Simulation summary

DFT-r2SCAN predicts that C16H11N3 (#2) (remark: doubtful) has a directionally averaged hole effective mass (harmonic mean) of 2.826 m₀. rev-vdW-DF2 gives Al2Ga2SSe3 (#156) a calculated direct gap Eg,dir of 1.232 eV. LAK predicts that Mo2Pt3 (#156) (at 12 GPa) has a mean density of states in a window of roughly ±0.2 eV centred on EF of 0.780 states/eV per atom. Stillinger-Weber (force field) gives Hg3S2Se2Zn (#156) (+1% uniaxial strain along [1-100]) a strain energy of 0.522 meV/atom and a uniaxial tensile stress (negative in compression) of 0.683 GPa. SCAN gives CrInPt2 (#123) (-1.2% biaxial strain in the (001) plane) a total magnetic moment per atom of 0.00 μ_B/atom. MACE-MPA-0+D3(BJ) (machine-learned potential) gives Al4As5In2Sb (#156) an elastic stiffness coefficient c44 of 23.15 GPa, a Poisson's ratio (Voigt–Reuss–Hill average) of 0.321, a HV (empirical estimate) of 4.182 GPa, a longitudinal sound velocity vl (polycrystalline) of 4.822 km/s, a vt (polycrystal) of 2.476 km/s and a Debye temperature derived from elastic moduli of 280.3 K. SCAN+rVV10 predicts that AgScSe4Zr (#74) has an electron band mass of 0.25 m₀. DFT-PBEsol gives MgPb4S4Se4Sn2Zn (#6) a shortest center-to-vertex distance in the Se coordination polyhedron of 2.606 Å and a longest Se–X distance (X = first-shell neighbor) of 3.203 Å.